{"formula": "monoclinic Ag3 Au4 Ga2", "sg": "C2/m, monoclinic", "xc": "DFT (r2SCAN)", "occupation n_4d per Ag atom": 9.8, "normalized first moment of the occupied Ag 4d projected density of states about E_F [eV]": -4.78, "occupation n_5d per Au atom": 9.7, "normalized first moment of the occupied Au 5d projected density of states about E_F [eV]": -4.78, "occupation n_4s per Ga atom": 1.4, "normalized first moment of the occupied Ga 4s projected density of states about E_F [eV]": -6.74}
{"formula": "tetragonal Re1 V2", "sg": "I4/mmm, tetragonal", "xc": "DFT (r2SCAN)", "V/N [Å³ per atom]": 14}
{"formula": "YSc3C2Te2", "sg": "P3m1", "xc": "DFT (r2SCAN)", "hyperbolic bandwidth [eV]": 0.15, "mean imaginary dielectric constant ε₂ due to interband transitions at wavelengths of 800 to 2500 nm": 6.4}
{"formula": "rhombohedral O6 Pu1 Sr3", "sg": "R-3, rhombohedral", "xc": "r2SCAN+U", "occupation n_6d per Pu atom": 1.6, "VBM-referenced center of mass of the occupied Pu 6d partial DOS [eV]": -3.33, "occupation n_5f per Pu atom": 4.7, "VBM-referenced center of mass of the occupied Pu 5f partial DOS [eV]": -2.01, "occupation n_2p per O atom": 4.9, "VBM-referenced center of mass of the occupied O 2p partial DOS [eV]": -2.27}